When a (0001) film of Ti (about 14 Å thick, with Ag for the outermost Ti) is calculated with DFT (r2SCAN), the work function is 3.66 eV.
We ran DFT-PBE on γ′-TaCo3(111) (film thickness 10.5 Å) and found that its work function is 4.90 eV.
When α-chromium metal(111) (film thickness 8.9 Å) is calculated with r2SCAN+rVV10, the work function is 4.28 eV. In experiments on Cr (Im-3m), the work function is 4.51 eV (mean of literature values).
We ran DFT-PBEsol on Ti2CO(10-10) [R-3m] (film thickness 4.3 Å) and found that its work function is 4.15 eV.
We ran DFT-PBE on MnP-type platinum silicide(010) (film thickness 3.6 Å) and found that its work function is 4.97 eV. Experimentally, PtSi (Pnma) has a work function of 5.4 eV (300 K).
We ran DFT (r2SCAN) on the (11-20) surface of FeCo5 [P-6m2] (7.4 Å film) and found that its work function is 4.37 eV.
We ran DFT-PBE on LaPt2Si2(100) [P4/nmm] (film thickness 8.6 Å) and found that its work function is 4.00 eV.
We ran DFT-PBE on YSc2Al2N5(100) [C2/m] (film thickness 4.6 Å) and found that its work function is 4.93 eV.
We ran DFT-PBEsol on Hf3Sb2S3(10-10) [P-62m] (film thickness 18.7 Å) and found that its work function is 4.41 eV.
When an atomically thin sheet of Ta2PdSe6 [C2/m] (1 monolayer) is calculated with rev-vdW-DF2, the work function is 5.32 eV.
When the As_Te defect (next to 3 Bi and 3 Sb) in a sheet of GeBiSbTe4 (x_As = 6.25%) is calculated with DFT-PBE (remark: doubtful), the work function is 5.12 eV.
We ran DFT (r2SCAN) on a (11-20) film of TaN (about 10 Å thick, with W for the outermost Ta) and found that its work function is 4.88 eV.